DFT results

the gas-phase ion-pair formation e⁻ + ZnEt(OtBu) → ZnEt⁻ + OtBu⁺ (rearranged) + e⁻ by ωB97M-V//ωB97X-D3(BJ) (remark: not checked against measurements) → thermochemical threshold energy at 0 K 8.83 eV
clean RuAl(110) surface after uptake of 12.0 I atoms/nm², A = 1.00 nm² per surface cell by r²SCAN+rVV10 (remark: a rebuilt layer, which a real surface needn't reach; r2SCAN+rVV10's magnetism here may be an artefact) → mean Bader charge before the modification (surface Ru bonded to 1 I of the added atoms) -1.94 e, mean Bader charge after the modification (surface Ru bonded to 1 I of the added atoms) -1.84 e, mean length of the intact back bonds to Al before the modification (surface Ru bonded to 1 I of the added atoms) 2.575 Å, mean length of the intact back bonds to Al after the modification (surface Ru bonded to 1 I of the added atoms) 2.585 Å
amorphous SiO2 with 4.1 OH per nm², phenol adsorbed, 1.45 nm² cell by ωB97M-V//r²SCAN+rVV10 (remark: not checked against measurements; one patch of a glass that a learned potential made; the reference surface relaxed to a lower form; the slab has a lower form) → molecular adsorption energy (negative if bound) -1.16 eV
4H-SiC (#186), vanadium-for-Si substitution, Wyckoff 2a site, 4-fold coordinated by C, mean neighbour distance 1.88 Å by DD-RSH-CAM (remark: this method missed its lab check on levels) → zero phonon line (hole capture at charge -1) 1.79 eV, relaxation energy (hole capture at charge -1) 0.42 eV, mean phonon energy (hole capture at charge -1) 92 meV, lower bound on the Huang Rhys factor (hole capture at charge -1) 4.5, classical barrier to nonradiative capture (hole capture at charge -1) 1.13 eV, emission peak if radiative (hole capture at charge -1) 1.37 eV